| compound | space group | theory | cell volume per atom [A^3/atom] |
|---|---|---|---|
| B4Ti3 | Immm | r2SCAN meta-GGA | 10 |
| Sr2CdBi2 | Cmc21 | MS0 | 36 |
| BIn4Sb5 | Imm2 | DFT (PBEsol) | 31 |
| Ag2Cl6NaSc | R3 | r2SCAN meta-GGA | 24 |